compound	symmetry	system	method	remark	result
4H-carborundum	No. 186	F–B defect pair (F_C–B_Si), 4H polytype, charge +2, on the Si site with 4 C at 1.88 to 1.89 Å and the C site with 4 Si at 1.88 to 1.90 Å, atom: B with 3 C at 1.63 to 1.64 Å, part of the defect	r2SCAN ΔSCF	such values missed their lab check, which had only other elements	core-level B 1s binding-energy shift (relative to B on Si's site at charge -1) 1.60 eV; initial-state part of the B 1s shift (relative to B on Si's site at charge -1) 1.49 eV; final-state (screening) part of the B 1s shift (relative to B on Si's site at charge -1) 0.11 eV
α-quartz SiO2	P3221	B on Si's site next to C on O's site, charge +1, atom: B with 2 O at 1.33 to 1.34 Å and 1 C at 1.59 Å, part of the defect	r2SCAN ΔSCF	such values missed their lab check, which had only other elements	core-level B 1s binding-energy shift (relative to B on Si's site at charge -1) 1.81 eV; initial-state part of the B 1s shift (relative to B on Si's site at charge -1) 2.18 eV; final-state (screening) part of the B 1s shift (relative to B on Si's site at charge -1) -0.37 eV
cubic boron nitride	-	missing N atom, charge +1, atom: B with 3 N at 1.52 Å, 1.7 Å from the defect	PBEsol ΔSCF on r2SCAN geometries	such values missed their lab check, which had only other elements	core-level B 1s binding-energy shift (relative to the perfect crystal) 0.30 eV
wurtzite aluminium nitride	No. 186	H–B defect pair (H_i–B_Al), charge -1, atom: B with 1 H at 1.22 Å and 3 N at 1.63 to 1.64 Å, part of the defect	HSE06 ΔSCF on r2SCAN geometries	such values missed their lab check, which had only other elements	core-level B 1s binding-energy shift (relative to B on Al's site at charge 0) -1.45 eV
hydroxylated (0001) surface of α-Al2O3 with a bridging OH density of 15.3 nm⁻²	-	B atom (bonded to 3 Br, and to O of the surface) of intact adsorbed BBr3, coverage = 0.73/nm2	HSE06 ΔSCF on r2SCAN+rVV10 geometries	not checked against measurements; a bond of the surface opens	core-level B 1s binding-energy shift (relative to B bonded to 3 Br in gaseous BBr3) -2.44 eV
α-gallium(III) nitride	-	Ga–B defect pair (Ga_i–B_Ga), charge +1, atom: B with 1 N at 1.27 Å and 4 Ga at 1.93 to 2.46 Å, part of the defect	PBEsol ΔSCF on r2SCAN geometries	such values missed their lab check, which had only other elements	core-level B 1s binding-energy shift (relative to B on Ga's site at charge 0) -1.01 eV
c-elemental silicon	-	Ni–B defect pair (Ni_i–B_Si), charge -1, atom: B with 1 Ni at 2.02 Å and 4 Si at 2.03 to 2.14 Å, part of the defect	HSE06 ΔSCF on r2SCAN geometries	such values missed their lab check, which had only other elements; one k-point can split like atoms by about 0.3 eV	core-level B 1s binding-energy shift (relative to B on Si's site at charge -1) 0.24 eV
hydroxylated monoclinic HfO2 (-111) facet with 2.3 terminal OH and 2.3 μ-OH groups per nm²	-	B atom (in B2H6; bonded to 4 H) of reacted B2H6 (rearranged), coverage = 0.76/nm2	r2SCAN ΔSCF on r2SCAN+rVV10 geometries	not checked against measurements; other products may be lower	core-level B 1s binding-energy shift (relative to B bonded to 4 H and B in gaseous B2H6) -2.98 eV; initial-state part of the B 1s shift (relative to B bonded to 4 H and B in gaseous B2H6) -1.02 eV; final-state (screening) part of the B 1s shift (relative to B bonded to 4 H and B in gaseous B2H6) -1.96 eV
clean NiSi(010) (Pnma setting, b the shortest axis)	-	B atom (in B2H5; bonded to 4 H and B) of reacted B2H6 (split into B2H5 (on Ni and Si) and H (on Si)), coverage = 0.89/nm2	RPBE ΔSCF on r2SCAN+rVV10 geometries	not checked against measurements; the thin slab distorts; the surface is metastable, as it has a lower form; other products may be lower	core-level B 1s binding-energy shift (relative to B bonded to 4 H and B in gaseous B2H6, after adding the adsorbate-free surface's work function) -3.02 eV
pristine tungsten (110) substrate	-	B atom (in BH2; bonded to 2 H, and to 4 W of the surface) of reacted B2H6 (split into BH3 (on W), BH2 (on W) and H (on W)), coverage = 0.88/nm2	RPBE ΔSCF on r2SCAN+rVV10 geometries	not checked against measurements; other products may be lower	core-level B 1s binding-energy shift (relative to B bonded to 4 H and B in gaseous B2H6, after adding the adsorbate-free surface's work function) -3.80 eV